First-principles data

Formula	Case	Theory	Remark	Result
Ga₂O₃ in the amorphous phase	Ga atom (bonded to 5 O at 1.88 to 1.97 Å), defect-free, quenched sample 5	r²SCAN with semicore states	such values missed their lab check; a learned potential made the glass	nuclear quadrupole coupling constant C_Q of ⁷¹Ga 15.4 MHz
gas-phase reaction GeH(OH)₃ + H₂O → Ge(OH)₄ + H₂	-	PW6B95-D3(BJ)//ωB97X-D3(BJ)	-	molar reaction enthalpy ΔrH at T = 298 K -35.8 kJ mol⁻¹
surface-chlorinated monoclinic HfO₂(-111) (Cl coverage: 9.2 atoms/nm²)	reaction Hf(CF3COO)3* + Cl* → Hf vacancy + HfCl(CF3COO)3(g) at a top Hf atom (originally bonded to 4 O and 3 Cl), 1.31 nm² cell	HSE06-D3(BJ)//r²SCAN+rVV10	not checked against measurements; includes the strain of a crowded layer; may include a rearrangement of the surface	desorption energy of the etching product 3.21 eV
amorphous ZnSnO3	reaction Zn-O + NH3 → Zn-NH2 + H-O of one molecule with one Zn-O bond, at one 2.1 Å bond picked as typical, with the attacked Zn bonded to 6 O, and the leaving O to 3 Zn and 1 Sn at angles of 89°, 107° and 148° to the bond	r²SCAN on r²SCAN+rVV10 geometries	the same calculation in r2SCAN+rVV10 missed its lab check on reaction energies; a learned potential made the glass; other bonds change too; the search is unsure in glasses with a metal; the energy may include a settling of the glass	energy of reaction from the separated gas molecule and glass, negative when energetically favored 1.76 eV
clean InP(110)	surface P atom (bonded to 3 In, and to F of the adsorbate; 0.5 Å below the adsorbate-free surface's top heavy atom) beside reacted SF6 (split into F3S (with no bond to the surface), 2 × F (on In) and F (on P)), coverage 0.68 per nm²	r²SCAN+rVV10	other products may be lower	d_min(P–In) 2.54 angstrom; longest P–In bond length 2.59 angstrom; P(surface)-F(adsorbate) bond distance 1.63 angstrom
Si(111), each top Si atom capped by one H, after adsorption of 3.5 H nm⁻²	removal of one surface atom as SiH4(g), 1.15 nm² cell	r²SCAN+rVV10	not checked against measurements; a rebuilt layer, which a real surface needn't reach; an upper bound	E_removal (easiest site found, any ligands from the surface) 2.06 eV
Si₂H₆* dissociation to 2 SiH₃* on NiSi₂(111) (Si-terminated) with a preadsorbed CO coverage of 7.8 nm⁻²	1.15 nm² cell	rev-vdW-DF2	this method missed its lab check on clean surfaces' barriers; the surface itself rearranges; the layer rearranges into a lower form than its reference; the layer has a lower arrangement that the search missed; counts from the reactant's rearranged layer; the top may be too high, as its layer is in a higher form than the reactant's; the layer is metastable	reaction barrier measured from the adsorbed reactant 1.35 eV
pristine C54 TiSi₂(001)	surface Ti atom (bonded to 8 Si, and to S of the adsorbate; 0.1 Å below the adsorbate-free surface's top heavy atom) beside adsorbed atomic S, coverage 0.64 per nm²	r²SCAN on r²SCAN+rVV10 geometries	the thin slab distorts; the surface is metastable, as it has a lower form	net Bader charge of the titanium atom in the ground state 1.24 e; Bader charge of Ti with the core hole (hole charge included) 0.84 e